First-principles data

hydrogen at a Σ3 (112)[1-10] symmetrical tilt grain boundary in face-centered cubic aluminum, interstitial, 2.56 solute atoms per nm² by PBEsol + Landauer transport (remark: the same calculation in r2SCAN missed its lab check on pure metals' clean boundaries; may not be converged) => impurity-induced excess boundary resistance (resistance × area) 0.045 fΩ m², resistance-area product 0.341 fΩ m², average reflection probability R 33.7 %, specific Landauer conductance (per unit area) 0.9905 ×10¹⁵ S/m²
Cl segregated to the Σ11 (113)[1-10] symmetric tilt GB in face-centred cubic Ir, substituting for Ir, 1.17 solute atoms per nm² by PBEsol with spin–orbit coupling + Landauer transport (remark: the same calculation in r2SCAN missed its lab check on pure metals' clean boundaries; may not be converged) => impurity-induced excess boundary resistance (resistance × area) 0.061 fΩ m², resistance-area product 0.389 fΩ m², average reflection probability R 43.0 %, specific Landauer conductance (per unit area) 1.106 ×10¹⁵ S/m²